First-principles data

* bare Al(111) with adsorbed AlMe2Cl, molecular adsorption, coverage 0.91 nm⁻²: vdW-DF2 d_min(Cl_ads-Al_surf) 2.46 Å